Computed values

PBEsol gives HLuO$_{2}$ in Pa$\bar{3}$ (in the unit cell of HInO$_{2}$) a Poisson's ratio (Hill average) of 0.334, a longitudinal speed of sound in a polycrystal of 5.845 km/s, a transverse speed of sound in a polycrystal of 2.918 km/s and an elastic Debye temperature of 461.5 K.
vdW-DF-C09 predicts that Sr2HfTiO6 in Amm2 (remark: doubtful: it includes the strain energy of another functional's geometry) has a formation energy of -3.62 eV/atom.